* wurtzite AlN (P63mc), Ge on Al's site next to Ge on Al's site, charge +1, spin 1/2, about Cs symmetry, nucleus: N with 3 Al at 1.90 to 1.91 Å and 1 Ge at 1.94 Å, 1.94 Å from the atom with the most spin, mean of 2 alike: PBEsol on HSE06 geometries (remark: this charge is never the stable one) ¹⁴N isotropic hyperfine coupling constant 38.0 MHz, nitrogen-14 anisotropic hyperfine parameter (A∥ − a)/2 2.67 MHz, CQ(¹⁴N) 1.68 MHz, Voronoi spin population of the atom 0.065 electrons